Calculated properties

With HSE06, we obtain for Al at the Ga position paired with a N interstitial in wurtzite GaN (P63mc, #186) (charge +1, spin 1, about Cs symmetry, nucleus: Ga with 4 N at 1.92 to 1.95 Å, 5.44 Å from the atom with the most spin, mean of 2 alike) a ⁶⁹Ga nuclear quadrupole coupling eQV_zz/h of -6.75 MHz, an EFG asymmetry parameter η of 0.34, a net unpaired spin inside the atomic Voronoi polyhedron of 0.003 electrons, a PAW-sphere s spin population of the atom of 0.001 electrons, a local p-channel spin population (PAW-sphere projection) of 0.002 electrons and a N_d↑ − N_d↓ in the atom's PAW sphere of 0.001 electrons.

With r²SCAN on HSE06 geometries, we obtain for Sn at the Ga position paired with F at an interstitial site in InGaZnO4 (P2/m, #10) (Ga and Zn ordered in rows, charge +1, spin 1/2, about Cs symmetry, nucleus: Ga with 5 O at 1.90 to 2.01 Å, 2.01 Å from the atom with the most spin) (remark: the sign means little, as η is near 1) a ⁶⁹Ga nuclear quadrupole coupling eQV_zz/h of 9.33 MHz.

Calculations on Si at the Ga position paired with an O interstitial in β-Ga2O3 (C2/m, #12) (charge 0, spin 1/2, on the Ga site with 4 O at a mean 1.84 Å, about C1 symmetry, nucleus: Ga with 6 O at 1.92 to 2.09 Å, 3.38 Å from the atom with the most spin) with r²SCAN on HSE06 geometries (remark: this charge is never the stable one) yield a ⁶⁹Ga nuclear quadrupole coupling eQV_zz/h of -12.5 MHz and a net unpaired spin inside the atomic Voronoi polyhedron of -0.001 electrons.